## Cs2NiO2 in I4/mmm, No. 139
DFT-LDA results
largest atomic spin magnetic moment: 1.080 μ_B

## LiFeF6 in R-3, +1.8% shear strain between [0001] and [11-20]
PBEsol0 results
largest atomic spin magnetic moment: 2.550 μ_B
energy relative to the unstrained structure: 0.223 meV atom⁻¹
shear stress: 0.332 GPa

## NaTbO2 in I41/amd, No. 141
HSE06 hybrid DFT results
largest atomic spin magnetic moment: 5.907 μ_B

## NaLi2MoF6 in R-3, No. 148, -1.5% uniaxial strain along [0001]
optB88-vdW results
largest atomic spin magnetic moment: 2.537 μ_B

## SmYO2Br2 in Imma, No. 74
rVV10 results
largest atomic spin magnetic moment: 4.948 μ_B

## Mn2SnS4 in Cmmm, No. 65, +2.25% shear strain between [010] and [100]
OFR2 results
largest atomic spin magnetic moment: 4.290 μ_B

## LiFeZr2O6 in R3, No. 146
PBEsol+SOC results
largest atomic spin magnetic moment: 3.980 μ_B
magnitude of the largest atomic orbital magnetic moment: 0.017 μ_B

## CuBi2F8 in C2/m, No. 12
GGA-PBEsol results
largest atomic spin magnetic moment: 0.716 μ_B

## NiIn2S4 in C2/m
PBEsol+U+SOC results
largest atomic spin magnetic moment: 1.544 μ_B
magnitude of the largest atomic orbital magnetic moment: 0.169 μ_B

## CoSi2N2S2 in C2/m, No. 12, at 2 GPa
rev-vdW-DF2 results
largest atomic spin magnetic moment: 0.943 μ_B

## VGaF6 in R-3, No. 148, on the lattice of NiGaF6
GGA-PBEsol results
largest atomic spin magnetic moment: 1.605 μ_B

## NaRuF6 in R-3, No. 148
r2SCANh results
largest atomic spin magnetic moment: 2.248 μ_B

## CaFeOTe in P21/m, No. 11, on the lattice of CaFeOSe
BLYP+U results
largest atomic spin magnetic moment: 3.612 μ_B

## TiV2MoO6 in R3, -2.4% biaxial strain in the (11-20) plane
r2SCAN+SOC results
remark: doubtful
largest atomic spin magnetic moment: 2.059 μ_B
magnitude of the largest atomic orbital magnetic moment: 0.047 μ_B

## NaDyS2 in R-3m, -1% biaxial strain in the (11-20) plane
r2SCAN+SOC results
largest atomic spin magnetic moment: 4.747 μ_B
magnitude of the largest atomic orbital magnetic moment: 0.709 μ_B

## CsNdO2 in R-3m, No. 166, at 4 GPa
r2SCAN+SOC results
largest atomic spin magnetic moment: 2.651 μ_B
magnitude of the largest atomic orbital magnetic moment: 0.567 μ_B

## MnGe2SeTe2 in P3m1, No. 156
HSE06 hybrid DFT results
remark: not the ground state
largest atomic spin magnetic moment: 4.591 μ_B

## InGeCrF6 in P3, No. 143, on the lattice of InSnCrF6
DD-r2SCANH results
largest atomic spin magnetic moment: 2.906 μ_B

## Cs2MoF5 in P4/mmm, No. 123, -1.5% biaxial strain in the (001) plane
HSE06 hybrid DFT results
remark: not the ground state
largest atomic spin magnetic moment: 1.957 μ_B
energy relative to the unstrained structure: 1.188 meV atom⁻¹
average in-plane normal stress (+ tensile, − compressive): -0.559 GPa

## MgNiO2 in Pmmm
GGA-PBEsol results
largest atomic spin magnetic moment: 1.287 μ_B

## CuAgTe4O10 in P-1
HSE06+D3(BJ) results
largest atomic spin magnetic moment: 0.755 μ_B

## ordered FrMnBr0.5Cl2.5 in Amm2, No. 38, +1.6% uniaxial strain along [100]
AM05+U results
remark: not the ground state
largest atomic spin magnetic moment: 4.614 μ_B

## HfV2O4 in I41/amd
mBEEF results
largest atomic spin magnetic moment: 2.431 μ_B

## CaMnSe2O8 in C2/m, No. 12
HSE06 hybrid DFT results
largest atomic spin magnetic moment: 4.416 μ_B